DFT results

formula & theory & result \\
\hline
Heusler LaCu2In & DFT (PBE) & crystal density 7.69 g/cm^3; E_compound − E_competing phases 45 meV per atom; E_coh per atom 3.68 eV atom⁻¹; density of states at the Fermi energy 0.40 per eV per atom \\
Al2O3: the α-Al2O3(0001) surface with 1 F, 1 O and 1 H added, structure 602005 & PBEsol & energy difference ΔE with respect to the starting configuration -1.13 eV \\